When a single W adatom on the Cu(100) surface alloy with 25 at.% Ru in the outermost layer is calculated with transition-state theory on RPBE (remark: not checked against measurements; the adatom is metastable, as it's lower once it enters or rearranges the surface; the slab's magnetism may be an artefact; the added element's arrangement is assumed; the prefactor is assumed, and may be tenfold off), the rate per path of exchange with a surface atom (25 °C) is 4e+07 s⁻¹, the rate per path of exchange with a surface atom (100 °C) is 5.6e+08 s⁻¹, the rate per path of exchange with a surface atom (250 °C) is 1.2e+10 s⁻¹ and the rate per path of exchange with a surface atom (400 °C) is 7.1e+10 s⁻¹.
When a V monomer on Rh(110) is calculated with transition-state theory on PBEsol (remark: the same calculation in r2SCAN+rVV10 missed its lab check on barriers; the adatom is metastable, as it's lower once it enters or rearranges the surface; a lower route may have been missed; functionals disagree on its spin; the prefactor is assumed, and may be tenfold off), the rate per path of exchange with a surface atom (25 °C) is 9.3e+06 s⁻¹, the rate per path of exchange with a surface atom (100 °C) is 1e+08 s⁻¹, the rate per path of exchange with a surface atom (250 °C) is 1.6e+09 s⁻¹ and the rate per path of exchange with a surface atom (400 °C) is 7.4e+09 s⁻¹.
We ran transition-state theory on PBEsol with r2SCAN+rVV10's prefactor on a single Mo adatom on Al(111) with Ta in a quarter of its top layer (remark: not checked against measurements; the added element's arrangement is assumed; the prefactor is assumed, and may be tenfold off) and found that its rate per path of exchange with a surface atom (25 °C) is 7.3e-08 s⁻¹, its rate per path of exchange with a surface atom (100 °C) is 0.00081 s⁻¹, its rate per path of exchange with a surface atom (250 °C) is 33 s⁻¹ and its rate per path of exchange with a surface atom (400 °C) is 12000 s⁻¹.
When a single Ta adatom on Mo(211) is calculated with transition-state theory on RPBE with r2SCAN+rVV10's prefactor (remark: the same calculation in r2SCAN+rVV10 missed its lab check on barriers; the prefactor is assumed, and may be tenfold off), the rate per path of exchange with a surface atom (25 °C) is 2.7e-08 s⁻¹, the rate per path of exchange with a surface atom (100 °C) is 0.00027 s⁻¹, the rate per path of exchange with a surface atom (250 °C) is 9.3 s⁻¹ and the rate per path of exchange with a surface atom (400 °C) is 3100 s⁻¹.